Simulation summary

crystal  symmetry  theory  remark  result
Ti₅Si₃(0001) with a Re(0001) overlayer  -  r2SCAN+rVV10  -  work of separation 5.05 J/m²; shortest distance across 2.51 Å; contact potential 0.522 eV
Fm-3m Ag(100) on F-43m GaAs(100), fit 2  -  r2SCAN+rVV10  this method failed a lab check: work of separation  work of separation 1.21 J/m²
NiF₂(101) with a WS₂(0001) overlayer  -  r2SCAN+rVV10  -  work of separation 0.374 J/m²; shortest distance across 2.92 Å; interface dipole -0.365 eV
Fm-3m Co(100) on F-43m GaAs(100)  -  r2SCAN+rVV10  -  shortest distance across 2.31 Å; interface dipole -1.31 eV
WP₂(021) with an Ag₃Sn(001) overlayer  -  r2SCAN+rVV10  -  work of separation 1.36 J/m²; shortest distance across 2.43 Å; contact potential -0.847 eV
P-3m1 BaMg2Bi2(0001) on Pm-3m BaSnO3(100)  -  r2SCAN+rVV10 with HSE06 band edges  -  valence offset (film less substrate) 3.34 eV; conduction offset (film less substrate) 1.33 eV
(110) tetragonal ordered Mg₀.₅Hg₀.₅Se surface  I4̄2d  r2SCAN  -  ionization energy 6.08 eV
Fm-3m Pd(100) on I-42m Cu2CdSiTe4(001)  -  r2SCAN+rVV10  this method failed a lab check: work of separation  work of separation 2.26 J/m²
BaZnF₄(010) with a δ-NbN(100) overlayer  -  r2SCAN+rVV10  -  shortest distance across 2.35 Å; interface dipole 0.831 eV
A-type sesquioxide-structured La₂O₃(0001)–Pt(111) interface  -  r2SCAN+rVV10  -  spacing 2.08 Å
BaSnO₃(100) with a MgS(100) overlayer  -  r2SCAN+rVV10  -  work of separation 0.991 J/m²; shortest distance across 2.06 Å; interface dipole -0.0957 eV
Ta₂Si(101) with a Zr(101̄1) overlayer  -  r2SCAN+rVV10  -  work of separation 4.11 J/m²; shortest distance across 2.70 Å; contact potential 0.0213 eV
Ca₂SnO₄(101)/orthorhombic BaTiO₃(010)  -  r2SCAN+rVV10 with HSE06 band edges  -  valence offset (film less substrate) 0.0401 eV; conduction offset (film less substrate) 0.999 eV
YOBr on MoS2  -  r2SCAN+rVV10  -  binding energy 13.4 meV/Å²; spacing 3.47 Å; interface dipole -0.0925 eV
KLaO₂(0001) with a Sr(0001) overlayer  -  r2SCAN+rVV10  -  shortest distance across 4.63 Å; interface dipole 1.02 eV
C40 tantalum digermanide  -  r2SCAN+rVV10  -  formation energy -0.24 eV per atom